Computed values

Q: What does GGA-PBEsol give for P incorporated on the Se sublattice (P(Se)) in Hf6PtSe2 (P31m, No. 157) (on 1 of 12 sublattice sites)?
A: The substitution energy E_sub is -0.91 eV.

Task: estimate the MVS result for Pb2ScBiO6 (R-3).
Answer: electron effective mass m* 0.54 m0